With r²SCAN+rVV10, we obtain for substitutional bismuth on the osmium site (BiOs) in Cl4Os in Cmmm (1 out of 6) a substitution energy E_sub of -1.23 eV.